nickel germanide (space group P4/nmm), on the lattice of NiSi; DFT-r2SCAN; lowest optical phonon at the zone centre (negative if imaginary): 158.7 cm⁻¹
Co2Fe3 (space group C2/m); DFT-PBEsol; lowest optical phonon at the zone centre (negative if imaginary): 153.8 cm⁻¹